Computed values

compound	symmetry	system	functional	V/N [Å^3/atom]
ordered Hf0.5Ti0.5N	I41/amd	-	HSE	10.6
MgVSn	P4/nmm	pressurized to 4 GPa	GGA-PBEsol	18.3
TiAl	Pnma	-	r²SCAN	16.1
Zn3ScS4	Cmmm	-	HSE	17.1
Ge2Sn	Imm2	-	GGA-PBEsol	26.6
Sr2MgTeO6	C2/m	-	MACE-MPA-0+D3(BJ) (machine-learned potential)	12.6
ordered Ba0.25Ca0.75S	Cmmm	-	PET-MAD-S 1.6 (machine-learned potential)	25.7
CaAu2In	Fm-3m	-	GGA-PBEsol	20.6